DFT results

Crystal; Case; Functional; Remark; Result
Mo(CO)6 precursor or reactant on an unpassivated β-Mo2N(001) surface; undissociated, 0.69 molecules/nm²; r²SCAN+rVV10; "this method missed its lab check; the surface is metastable, as it has a lower form; at best metastable, as a reacted form is lower in r2SCAN+rVV10"; energy of adsorption, negative when adsorption is favorable -3.70 eV
adsorbed SiF3N(CH3)2 on Si-terminated C54-TiSi2(111); -; rev-vdW-DF2; this method missed its lab check; "Ead (negative = bound) -0.51 eV; formation energy referenced to gas-phase CH4, NH3, SiH4, HF and H2 -3.09 eV"
atomic N adsorbed on amorphous Al2O3 with 7.2 F per nm²; at an adsorbate coverage of 0.90 per square nanometre; HSE06-D3//r²SCAN+rVV10; "not checked against measurements; one small patch, and a learned potential made the glass; the surface is metastable, as it has a lower form; a bond of the surface opens"; "energy of adsorption, negative when adsorption is favorable -1.99 eV; Ead referenced to 0.5 N2 2.91 eV"
O3 adsorbed on a free monolayer of WSe2; coverage 0.66 per nm², intact; rev-vdW-DF2//r²SCAN+rVV10; "not checked against measurements; the gap nearly closes, so it's sensitive to the cell and method"; energy of adsorption, negative when adsorption is favorable -0.34 eV
MoO2Cl2 on NH/Mo(110) at a precoverage of 10.7 NH/nm²; in-plane cell area 1.12 nm²; optB88-vdW//rev-vdW-DF2; "the same calculation in rev-vdW-DF2 missed its lab check on clean surfaces; the layer rearranges into a higher form than its reference, and a lower one may exist"; Ead (negative = bound) -2.73 eV
atomic O adsorbed on amorphous Si2N2O with 1.7 NH2, 3.4 OH and 3.4 NH per nm²; at an adsorbate coverage of 0.85 per square nanometre; HSE06-D3//r²SCAN+rVV10; "not checked against measurements; one small patch, and a learned potential made the glass; the surface is metastable, as it has a lower form; a bond of the surface opens"; "energy of adsorption, negative when adsorption is favorable -3.29 eV; Ead referenced to 0.5 O2 -0.57 eV"
Ta(NMe2)5 adsorbed on amorphous HfO2 with 6.7 OH per nm²; undissociated, 0.84 molecules/nm²; rev-vdW-DF2//r²SCAN+rVV10; "not checked against measurements; one small patch, and a learned potential made the glass; a bond of the surface opens"; energy of adsorption, negative when adsorption is favorable -1.39 eV
PH3 adsorbed on Si(111), with one H on each top Si atom; coverage 0.87 per nm², intact; rev-vdW-DF2//r²SCAN+rVV10; not checked against measurements; energy of adsorption, negative when adsorption is favorable -0.14 eV
O2 on PF3/Ir(111) at a precoverage of 2.9 PF3/nm²; in-plane cell area 1.03 nm²; r²SCAN+rVV10//rev-vdW-DF2; the same calculation in rev-vdW-DF2 missed its lab check on clean surfaces; "Ead (negative = bound) -1.52 eV; change in adsorbate binding energy from the clean surface (positive = weakened, negative = strengthened) 0.03 eV"
Si2H6 adsorbed on Cl-terminated Ge(100)-(2×1) with one Cl per dimer atom; undissociated, 0.78 molecules/nm²; HSE06-D3//r²SCAN+rVV10; "not checked against measurements; at best metastable, as a reacted form is lower in r2SCAN+rVV10"; energy of adsorption, negative when adsorption is favorable -0.30 eV
SiI4 on Si-terminated TaSi2(10-12); -; RPBE//rev-vdW-DF2; "the same calculation in rev-vdW-DF2 missed its lab check; some starts fell apart, so it may be short-lived"; "Ead (negative = bound) 0.40 eV; energy of formation from HI(g), SiH4(g) and H2(g) -1.92 eV"
TiCl4 adsorbate on 4H-SiC(0001) with a complete Si–OH termination layer; undissociated, 1.02 molecules/nm²; CCSD(T)-corrected RPA+rSE//r²SCAN+rVV10; "not checked against measurements; an idealized termination"; energy of adsorption, negative when adsorption is favorable -0.35 eV
octafluorocyclobutane adsorbed on dried amorphous SiO2, with strained, exposed Si and 1.4 free OH per nm²; coverage 0.69 per nm², intact; ωB97M-V//r²SCAN+rVV10; "the same calculation in r2SCAN+rVV10 missed its lab check; one small patch, and a learned potential made the glass; the surface is metastable, as it has a lower form"; energy of adsorption, negative when adsorption is favorable -0.53 eV
atomic F adsorbed on TiN(111), with a full layer of O in the places of the next N; at an adsorbate coverage of 1.08 per square nanometre; r²SCAN+rVV10; "not checked against measurements; an idealized termination; a bond of the surface opens"; "energy of adsorption, negative when adsorption is favorable -5.09 eV; Ead referenced to 0.5 F2 -4.23 eV"
adsorbed SF6 on clean NiAl(110); undissociated, 1.08 molecules/nm²; rev-vdW-DF2; "the same calculation in r2SCAN+rVV10 missed its lab check; at best metastable, as a reacted form is lower in r2SCAN+rVV10"; energy of adsorption, negative when adsorption is favorable -0.18 eV
HCl on the (0001) face of β-Si3N4 carrying 6.0 Si–H and 6.0 NH per square nanometre; undissociated, 0.67 molecules/nm²; RPA@PBEsol//r²SCAN+rVV10; not checked against measurements; energy of adsorption, negative when adsorption is favorable -0.20 eV
TiCl4 on a hydroxylated hexagonal La2O3(0001) slab with 10.0 surface OH per nm²; undissociated, 0.83 molecules/nm²; r²SCAN+rVV10; "not checked against measurements; one of several forms of this termination; the surface is metastable, as it has a lower form; a bond of the surface opens"; energy of adsorption, negative when adsorption is favorable -3.57 eV
MgCp2 adsorbed on fluorinated β-Ga2O3(010), with 2.9 terminal F and 8.7 bridging F per nm²; coverage 0.73 per nm², intact; HSE06-D3//r²SCAN+rVV10; "not checked against measurements; partly dissociated, with a bond stretched by over 18%; the surface is metastable, as it has a lower form; a bond of the surface opens"; energy of adsorption, negative when adsorption is favorable -3.32 eV
CH2CNH on Si-terminated CoSi2(111); -; RPBE//rev-vdW-DF2; the same calculation in rev-vdW-DF2 missed its lab check; "Ead (negative = bound) -1.35 eV; energy of formation from CH4(g), NH3(g) and H2(g) 3.07 eV"
atomic Cl adsorbed on Si0.5Ge0.5(100)-(2×1), with one H on each dimer atom; coverage 0.82 per nm²; RPBE-D3//r²SCAN+rVV10; "not checked against measurements; one random arrangement of the alloy; a bond of the surface opens"; "energy of adsorption, negative when adsorption is favorable -2.25 eV; Ead referenced to 0.5 Cl2 -0.96 eV"
Ru(tmm)(CO)3 adsorbed on Ru(10-15); tmm: trimethylenemethane; r²SCAN+rVV10//rev-vdW-DF2; the same calculation in rev-vdW-DF2 missed its lab check; "Ead (negative = bound) -5.42 eV; formation energy taking Ru(s), CH4(g), H2O(g) and H2(g) as the reference states 6.12 eV"
CH3CH2CH3 on Al-terminated θ-CuAl2(001); -; rev-vdW-DF2; this method missed its lab check; "Ead (negative = bound) -0.28 eV; ΔE_form (ref. CH4(g) and H2(g)) 1.05 eV"
CpH adsorbed on Si-terminated IrSi(011) (axes b < a < c); -; r²SCAN+rVV10//rev-vdW-DF2; the same calculation in rev-vdW-DF2 missed its lab check; "Ead (negative = bound) -2.28 eV; ΔE_form (ref. CH4(g) and H2(g)) 4.48 eV"
CF2 adsorbed on hydroxylated monoclinic ZrO2(-111), with 4.5 bridging OH per nm²; coverage 0.75 per nm², intact; RPA+rSE@PBEsol//r²SCAN+rVV10; "not checked against measurements; at best metastable, as a reacted form is lower in r2SCAN+rVV10"; energy of adsorption, negative when adsorption is favorable -1.37 eV